crystal & symmetry & functional & V/N [Å³/atom] \\
\hline
Li2BiPuO6 & R-3 & r2SCAN+U & 12.9 \\
Tl2SrNpBr8 & P2/m & r2SCAN+rVV10 & 37.9 \\
CsBa2Zn2F9 & R3m & r²SCAN & 15.2 \\
Hg6As2IBr2 & P-1 & r2SCAN+rVV10 & 30.9 \\
SmNiZn & P-62m & r²SCAN & 18.2 \\
TaMoTe4 & Pmn21 & r2SCAN+rVV10 & 26.1 \\
Sr3Pd2Ga4 & C2/m & r²SCAN & 24.8 \\
Yb2Ni7 & R-3m & r²SCAN & 13.6 \\
Pu4MoO10 & R-3m & r²SCAN & 12.5 \\
HfZr2TiN4 & P2/m & r²SCAN & 11.3 \\
Hf3Cu4Si2 & P-62m & r²SCAN & 14.9 \\
La4Bi3Sb & P2/c & r2SCAN+rVV10 & 36.0 \\